DFT results

1. N₂H₄* → NH₂NH* + H* on Ir(211) already carrying 12.8 × 10¹⁴ F adatoms/cm², A = 1.09 nm²: harmonic transition-state theory on r2SCAN+rVV10//rev-vdW-DF2 (remark: the same calculation in rev-vdW-DF2 missed its lab check on clean surfaces' barriers; any barrier to entering the layer is left out) log10 of the reaction probability per collision from the gas (300 °C, if the layer doesn't block it) 0.0
2. I loss from adsorbed AlI₃ to give AlI₂* and I* on the Al/Co termination of CoAl(110) after preadsorption of 3.3 PF₃/nm², A = 0.91 nm²: harmonic transition-state theory on optB88-vdW//rev-vdW-DF2 (remark: the same calculation in rev-vdW-DF2 missed its lab check on clean surfaces' barriers; the layer rearranges into a higher form than its reference, and a lower one may exist; may be too fast, as any rise to the separated fragments isn't counted) log10 of the reaction probability per collision from the gas (300 °C, if the layer doesn't block it) 0.0
3. reaction Mo(CH2CHCH2)Cp(CO)2* → MoCp(CO)2* + CH2CHCH2* on Mo(110) precovered with 11.4 O per nm², A = 1.75 nm²: harmonic transition-state theory on optB88-vdW//rev-vdW-DF2 (remark: the same calculation in rev-vdW-DF2 missed its lab check on clean surfaces' barriers; the layer has a lower arrangement that the search missed; the layer rearranges into a higher form than its reference, and a lower one may exist; may be too fast, as any rise to the separated fragments isn't counted) log10 of the reaction probability per collision from the gas (300 °C, if the layer doesn't block it) -0.1
4. AlI₃* → AlI₂* + I* on F-precovered, Al-terminated Al₃Ti(110) (15.0 F/nm²), A = 1.4 nm²: harmonic transition-state theory on RPBE//rev-vdW-DF2 (remark: the layer has a lower arrangement that the search missed; the surface itself rearranges; the layer rearranges into a higher form than its reference, and a lower one may exist; may include a further rebuilding of the surface; any barrier to entering the layer is left out; only an estimate, as no saddle converged; may be too fast, as any rise to the separated fragments isn't counted) log10 of the reaction probability per collision from the gas (300 °C, if the layer doesn't block it) -17.5
5. HCOOH* → COOH* + H* on Ru(0001) already carrying 5.9 × 10¹⁴ O adatoms/cm², A = 1.02 nm²: harmonic transition-state theory on r2SCAN+rVV10//rev-vdW-DF2 (remark: the same calculation in rev-vdW-DF2 missed its lab check on clean surfaces' barriers; the barrier may be too high, as the path starts above the reactants' lowest state; any barrier to entering the layer is left out) log10 of the reaction probability per collision from the gas (300 °C, if the layer doesn't block it) -0.3
6. reaction Ru(C6H6)(chd)* → Ru(cyclo[CCHCHCHCHCH])(chd)* + H* on Al-terminated RuAl(100) precovered with 1.9 CH3CH(CH2)CH3 per nm², 1.61 nm² cell, chd: 1,3-cyclohexadiene: harmonic transition-state theory on RPBE//rev-vdW-DF2 (remark: the barrier may be too low, as DFT didn't follow the whole path; any barrier to entering the layer is left out; may be too fast, as any rise to the separated fragments isn't counted) log10 of the reaction probability per collision from the gas (300 °C, if the layer doesn't block it) -17.8
7. SiH₂I₂* dissociation to SiHI₂* + H* on the (10-12) face of Si-terminated TaSi₂ carrying 7.9 CH₃O per nm², A = 1.53 nm²: harmonic transition-state theory on r2SCAN+rVV10//rev-vdW-DF2 (remark: the same calculation in rev-vdW-DF2 missed its lab check on clean surfaces' barriers; the layer has a lower arrangement that the search missed; the surface itself rearranges; counts from the reactant's rearranged layer; the top may be too high, as its layer is in a higher form than the reactant's; the search may have missed a lower arrangement of the layer; may include a further rebuilding of the surface) log10 of the reaction probability per collision from the gas (300 °C, if the layer doesn't block it) -14.1
8. reaction RhCp(CO)2* → Rh(cyclo[CCHCHCHCH])(CO)2* + H* on Rh(211) precovered with 7.9 O per nm², A = 1.78 nm²: harmonic transition-state theory on optB88-vdW//rev-vdW-DF2 (remark: the same calculation in rev-vdW-DF2 missed its lab check on clean surfaces' barriers; the layer rearranges into a higher form than its reference, and a lower one may exist; may be too fast, as any rise to the separated fragments isn't counted) log10 of the reaction probability per collision from the gas (300 °C, if the layer doesn't block it) 0.0
9. reaction IrCl(CO)3* → IrCl(CO)2* + CO* on Si-terminated IrSi(011) (axes b < a < c) precovered with 7.6 Cl per nm², A = 1.57 nm²: harmonic transition-state theory on RPBE//rev-vdW-DF2 (remark: the layer rearranges into a higher form than its reference, and a lower one may exist; may be too fast, as any rise to the separated fragments isn't counted) log10 of the reaction probability per collision from the gas (300 °C, if the layer doesn't block it) -28.9
10. reaction Ni(dmap)2* → Ni(CH3N(CH3)CH2C(CH3)O)(dmap)* + H* on Al/Ni-terminated NiAl(110) precovered with 2.4 CH3 per nm², 1.64 nm² cell, dmap: 1-dimethylamino-2-propoxide: harmonic transition-state theory on optB88-vdW//rev-vdW-DF2 (remark: the same calculation in rev-vdW-DF2 missed its lab check on clean surfaces' barriers; any barrier to entering the layer is left out; may be too fast, as any rise to the separated fragments isn't counted) log10 of the reaction probability per collision from the gas (300 °C, if the layer doesn't block it) 0.0
11. reaction NiCp(NO)* → Ni(cyclo[CCHCHCHCH])(NO)* + H* on Ni/Si-terminated NiSi(111) precovered with 5.2 Cl per nm², A = 1.16 nm²: harmonic transition-state theory on r2SCAN+rVV10//rev-vdW-DF2 (remark: the same calculation in rev-vdW-DF2 missed its lab check on clean surfaces' barriers; the barrier may be too high, as the path starts above the reactants' lowest state; the layer rearranges into a higher form than its reference, and a lower one may exist; the search may have missed a lower arrangement of the layer; may be too fast, as any rise to the separated fragments isn't counted) log10 of the reaction probability per collision from the gas (300 °C, if the layer doesn't block it) -7.2
12. reaction Cu(dmap)2* → Cu(dmap)* + dmap* on Al-terminated θ-CuAl2(001) precovered with 2.7 C2H5 per nm², 1.83 nm² cell, dmap: 1-dimethylamino-2-propoxide: harmonic transition-state theory on r2SCAN+rVV10//rev-vdW-DF2 (remark: the same calculation in rev-vdW-DF2 missed its lab check on clean surfaces' barriers; the saddle has no imaginary mode on a rigid slab; the surface itself rearranges; may be too fast, as any rise to the separated fragments isn't counted) log10 of the reaction probability per collision from the gas (300 °C, if the layer doesn't block it) 0.0
13. the reaction Nb(CH3)3Cl2* → Nb(CH3)2Cl2* + CH3* on Si-terminated NbSi2(10-12) precovered with 6.5 CH3 per nm², 1.53 nm² cell: harmonic transition-state theory on rev-vdW-DF2 (remark: this method missed its lab check on clean surfaces' barriers; the barrier may be far too high, as the path may not begin at the reactant's lowest pose; the saddle has no imaginary mode on a rigid slab; the surface itself rearranges; the layer rearranges into a higher form than its reference, and a lower one may exist; may include a further rebuilding of the surface; may be too fast, as any rise to the separated fragments isn't counted) log10 of the reaction probability per collision from the gas (300 °C, if the layer doesn't block it) -18.6
14. the reaction TiBr4* → TiBr3* + Br* on Al-terminated γ-TiAl(110) precovered with 6.6 C2H5 per nm², 1.37 nm² cell: harmonic transition-state theory on r2SCAN+rVV10//rev-vdW-DF2 (remark: the same calculation in rev-vdW-DF2 missed its lab check on clean surfaces' barriers; the barrier may be too high, as the path starts above the reactants' lowest state; the surface itself rearranges; the energy of spin polarization is rev-vdW-DF2's; the layer rearranges into a higher form than its reference, and a lower one may exist; may include a further rebuilding of the surface; the slab's lower magnetic state isn't used; may be too fast, as any rise to the separated fragments isn't counted) log10 of the reaction probability per collision from the gas (300 °C, if the layer doesn't block it) -17.3
15. reaction Si3H8* → SiH3SiHSiH3* + H* on Si-terminated C54-TiSi2(111) precovered with 3.9 (Cp) per nm², A = 1.82 nm²: harmonic transition-state theory on rev-vdW-DF2 (remark: this method missed its lab check on clean surfaces' barriers; the layer has a lower arrangement that the search missed; the surface itself rearranges; the layer rearranges into a higher form than its reference, and a lower one may exist; the barrier may be too low, as DFT didn't follow the whole path) log10 of the reaction probability per collision from the gas (300 °C, if the layer doesn't block it) -19.6
16. splitting of surface-bound SiH₃CH₃ into adsorbed SiH₂CH₃ and one hydrogen adatom on the silicon-terminated (112) face of tetragonal WSi₂ precovered with 8.0 chlorine atoms per square nanometer, A = 1.24 nm²: harmonic transition-state theory on r2SCAN+rVV10//rev-vdW-DF2 (remark: the same calculation in rev-vdW-DF2 missed its lab check on clean surfaces' barriers; the layer has a lower arrangement that the search missed; the surface itself rearranges; counts from the reactant's rearranged layer; the top may be too high, as its layer is in a higher form than the reactant's; may include a further rebuilding of the surface) log10 of the reaction probability per collision from the gas (300 °C, if the layer doesn't block it) -17.1